PBEsol ΔSCF on r2SCAN geometries run on monoclinic HfO2 (P21/c), Sc on Hf's site next to W on Hf's site, charge +1, atom: W with 7 O at 1.86 to 2.21 Å, part of the defect (remark: such values missed their lab check, which had only other elements) finished: W 4f BE shift referenced to the tungsten-on-hafnium defect with charge +2 = -0.27 eV